{"formula": "Ag diffusion in Ir (bulk)", "xc": "r²SCAN", "remark": "this method missed its lab check", "migration energy of the substitutional silver–iridium vacancy complex [eV]": 2.58}